First-principles data

formula, space group, case, functional, remark, result
Ba2ZrPbO6, "P4/mmm, no. 123", -, HSE06@PBE, -, theoretical E_g 1.60 eV
AlIn3Sb4, "Pm-3m, no. 221", -, DFT-PBEsol, -, E_form 0.04 eV atom⁻¹
4H-SiC, "P6_3mc, no. 186", "(10-10) surface plane, hydrogen-terminated film, 10.7 Å thick", DFT-PBEsol, -, electron affinity 2.52 eV
Bi4Sb2Te9, -, "Ti substituting for Sb in a sheet, 1 in 4", hybrid DFT (HSE06), doubtful, theoretical maximum bandgap in the neighbourhood of the Fermi energy 1.166 eV; theoretical gap between the highest occupied and lowest unoccupied levels 1.166 eV
ferroelectric LiTaO3, -, "W-on-Ta substitution (WTa), site fraction 1/8", DFT (r2SCAN), doubtful, total magnetic moment per cell 0.333 μB; highest spin magnetic moment among all atomic sites 0.227 μB
L10 NiZn, "P4/mmm, no. 123", "(110) surface plane, 7.7 Å thick layer", DFT (LDA), -, surface energy γ 2.64 J m⁻²
CsSrCl3, Cmcm, "(110) surface, 4.1 Å film", HSE06@PBE, -, theoretical E_g 5.46 eV
FeNbO4, "Cmmm, no. 65", "(010) surface plane, 6.7 Å thick layer", DFT-PBEsol, not the ground state, electron affinity 6.01 eV
Sn2ReWS8, -, free-standing 2D crystal, rev-vdW-DF2, doubtful, E_mix (reference: SnReS4 and SnWS4 sheets of the same type) -0.111 meV/atom
PdTiMoS6, "Cm, no. 8", "Se-on-S substitution (SeS) (site 4 of 6), site fraction 1/18", rev-vdW-DF2, doubtful: it includes the strain energy of another functional's geometry, ΔE_sub 0.42 eV
YSc3InN5, "Imm2, no. 44", "(010) surface plane, 4.6 Å thick layer", DFT (r2SCAN), doubtful: it includes the strain energy of another functional's geometry, surface energy γ 1.09 J m⁻²
Ba2AlAs, "Amm2, no. 38", -, SevenNet-l3i5 (machine-learned potential), -, volume 34.8 Å^3/atom